Computed values

La4Te2S3 [Cmce] | r²SCAN+rVV10 | CIELAB lightness L*: 55 | CIELAB a*: -4 | CIE 1976 b* coordinate: -9 | C*ab: 9
Ni1 Si1 Te1 [Pca2_1] | DFT-r2SCAN | CIELAB lightness L*: 82 | CIELAB a*: 0.00 | CIE 1976 b* coordinate: -2 | C*ab: 2
Hf2 N1 Ta1 Ti1 [P4/mmm] | DFT-r2SCAN | CIELAB lightness L*: 78 | CIELAB a*: -2 | CIE 1976 b* coordinate: 5 | C*ab: 5
Ca4 Pd3 Sb8 [P-4m2] | r²SCAN+rVV10 | CIELAB lightness L*: 87 | CIELAB a*: -2 | CIE 1976 b* coordinate: 15 | C*ab: 15
Al1 Cu3 Mg2 [P6_3/mmc] | DFT-r2SCAN | CIELAB lightness L*: 87 | CIELAB a*: -3 | CIE 1976 b* coordinate: 0.00 | C*ab: 3
Sc4Sb2AsSe [P2/m] | DFT-r2SCAN | CIELAB lightness L*: 68 | CIELAB a*: 0.00 | CIE 1976 b* coordinate: -4 | C*ab: 4
Ga2 Rh4 Sc1 V1 [P4/mmm] | DFT-r2SCAN | CIELAB lightness L*: 74 | CIELAB a*: 5 | CIE 1976 b* coordinate: 5 | C*ab: 7
BiSc2WO8 [Cmmm] | DFT-r2SCAN | CIELAB lightness L*: 51 | CIELAB a*: -7 | CIE 1976 b* coordinate: 0.00 | C*ab: 7